Crystal; Case; Functional; Remark; Binding energy (positive if bound) relative to interstitial H 4.0 Å into the amorphous SiO2 (Fermi level at the CBM of amorphous Hf0.5Zr0.5O2) [eV]
V_O with added H near the a-Hf0.5Zr0.5O2/a-SiO2 interface; 0.3 Å from interface 1 on the amorphous Hf0.5Zr0.5O2 side; hybrid DFT (HSE06); "one site in one model; includes a wider rearrangement of the stack; its depth differs with its charge; not checked against measurements"; 1.73